formula & symmetry & case & method & remark & result \\
\hline
CdOsBr6 & R-3 & - & vdW-DF-cx & - & mean atomic volume 26.0 A^3/atom \\
YCuS2 & C2/m & on the lattice of YCuSe2 & HSE & - & avg. NN distance r$_{NN}$ 2.533 Å; avg. NN distance at the S site (2 neighbors) 2.487 Å \\
cadmium metaniobate & C2/m, #12 & - & r²SCAN & - & mean atomic volume 13.4 A^3/atom \\
Cs$_2$WCl$_4$I$_2$ & I4/mmm, #139 & - & r2SCAN+SOC & - & theoretical band-gap energy 0.00 eV \\
Tl2AsBi & I-42d & +2.4% biaxial strain in the (110) plane, other dimensions held & GGA-PBEsol & - & density of states N(E) averaged over approximately E$_F$ ± 0.2 eV 0.201 states/eV per atom; E$_{strained}$ − E$_{unstrained}$ 9.923 meV per atom; average in-plane stress (σ$_{xx}$ + σ$_{yy}$)/2 (tensile > 0) 1.807 GPa \\
ordered Hf$_{0.625}$Zr$_{0.375}$N & P2/m, #10 & ε$_{biax}$ = -2.25% in the (001) plane & GGA-PBEsol & - & density of states N(E) averaged over approximately E$_F$ ± 0.4 eV 0.276 states/eV per atom; E$_{strained}$ − E$_{unstrained}$ 18.98 meV per atom; average in-plane stress (σ$_{xx}$ + σ$_{yy}$)/2 (tensile > 0) -11.76 GPa \\
AgCuIn & P$\bar{6}$m2, #187 & at 6 GPa & r²SCAN & - & mean atomic volume 16.2 A^3/atom \\
MnCr4Al & F-43m & - & RPA@PBEsol & doubtful: it includes the strain energy of another functional's geometry & formation energy from the elements 0.13 eV atom⁻¹ \\
GeSi$_2$ & P$\bar{3}$m1, #164 & - & WC & - & theoretical band-gap energy 0.22 eV \\
tetragonal K2BaPtO4 & I-4m2 & (001) plane strained biaxially by -2% & r²SCAN & - & lattice parameter along the a axis 6.174 Å; lattice parameter c 7.099 Å; ρ$_{calc}$ 5.824 g/cm^3; avg. NN distance r$_{NN}$ 2.210 Å; minimum distance from K to its nearest neighbors 2.450 Å; first-shell K bond distance (max.) 2.826 Å \\
Mg2CdZnO4 & Pm & -0.8% uniaxial strain along [100] & GGA-PBEsol & - & lowest Γ-point phonon frequency excluding acoustic modes (imaginary reported as negative) 71.96 cm^-1; direction-averaged optical dielectric constant 4.055; long-wavelength index of refraction (isotropic average) 2.014 \\
La$_3$Ru$_2$Ge$_3$ & C2/m, #12 & ε$_{biax}$ = -2% in the (010) plane & r2SCAN+D3(BJ) & - & density of states N(E) averaged over approximately E$_F$ ± 0.2 eV 0.494 states/eV per atom; E$_{strained}$ − E$_{unstrained}$ 8.559 meV per atom; average in-plane stress (σ$_{xx}$ + σ$_{yy}$)/2 (tensile > 0) -3.046 GPa \\
Co3Ni & R-3m & - & MACE-MPA-0 (machine-learned potential) & without LO-TO splitting & maximum zone-center phonon frequency (no LO-TO splitting) 241 cm^-1 \\
XeC$_2$O$_4$F$_2$ & C2/m, #12 & at 1.5 GPa & HSE06+D3(BJ) & doubtful & directionally averaged hole effective mass (harmonic mean) 4.496 mₑ \\
AgNCO & Pm, #6 & - & G0W0+BSE & - & optical reflectivity at a wavelength of 589 nm 13.45 %; refractive index at 589 nm 2.159 \\
HfNbPtS6 & P3m1 & - & HSE06+D3(BJ) & - & theoretical band-gap energy 0.00 eV \\